First-principles data

O₈SeTe₃ [P1̄, No. 2] by r²SCAN+rVV10 => O 2p orbital occupancy per atom 4.9, band center ε_2p − E_VBM of occupied O states -3.17 eV
Ti2WSi6 [C222] by r2SCAN meta-GGA => Ti 3d orbital occupancy per atom 3.2, Ti 3d-band center vs. EF (occupied states) -2.14 eV, W 5d orbital occupancy per atom 5.4, W 5d-band center vs. EF (occupied states) -3.20 eV, Si 3p orbital occupancy per atom 2.8, Si 3p-band center vs. EF (occupied states) -4.48 eV
CaO₁₂Pd₃Ti₄ [Im3̄, No. 204] by r2SCAN meta-GGA => Pd 4d orbital occupancy per atom 8.5, band center ε_4d − E_VBM of occupied Pd states -2.01 eV, Ti 3d orbital occupancy per atom 1.9, band center ε_3d − E_VBM of occupied Ti states -4.77 eV, O 2p orbital occupancy per atom 4.9, band center ε_2p − E_VBM of occupied O states -4.13 eV
Ac₃BiO₁₄Sn₄ [R3̄m, No. 166] by r2SCAN meta-GGA => Ac 5f orbital occupancy per atom 0.4, band center ε_5f − E_VBM of occupied Ac states -2.05 eV, Sn 5s orbital occupancy per atom 0.7, band center ε_5s − E_VBM of occupied Sn states -5.86 eV, Sn 5p orbital occupancy per atom 0.9, band center ε_5p − E_VBM of occupied Sn states -3.22 eV
C₉H₁₄AgN₅S₃ [P6₃/m, No. 176] by r²SCAN+rVV10 => Ag 4d orbital occupancy per atom 9.9, band center ε_4d − E_VBM of occupied Ag states -2.50 eV, C 2p orbital occupancy per atom 2.6, band center ε_2p − E_VBM of occupied C states -5.85 eV, N 2p orbital occupancy per atom 3.3, band center ε_2p − E_VBM of occupied N states -4.82 eV
AsH₂Np₂Se [P3̄m1, No. 164] by r2SCAN meta-GGA => Np 6d orbital occupancy per atom 2.3, Np 5f orbital occupancy per atom 4.1, Np 5f-band center vs. EF (occupied states) -0.70 eV, As 4s orbital occupancy per atom 1.4, As 4s-band center vs. EF (occupied states) -10.11 eV, As 4p orbital occupancy per atom 3.5
MgO₈Si₂Sr₃ [P3̄m1, No. 164] by r2SCAN meta-GGA => Si 3p orbital occupancy per atom 0.9, band center ε_3p − E_VBM of occupied Si states -3.51 eV, O 2p orbital occupancy per atom 5.3, band center ε_2p − E_VBM of occupied O states -2.04 eV
CuTe₂Y [Pnma, No. 62] by r²SCAN+rVV10 => Y 4d orbital occupancy per atom 2.0, Cu 3d orbital occupancy per atom 9.8, band center ε_3d − E_VBM of occupied Cu states -2.60 eV, Te 5s orbital occupancy per atom 1.7, band center ε_5s − E_VBM of occupied Te states -11.37 eV, Te 5p orbital occupancy per atom 4.6